With GGA-PBEsol, we obtain for Hf2 O5 Se2 Y2 in I4/mmm (external pressure of 4 GPa) an electron effective mass m* of 0.55 mₑ. Calculations on intermetallic HfWFe2 in P4/mmm with GGA-PBEsol yield a net magnetization of 0.47 Bohr magnetons per atom.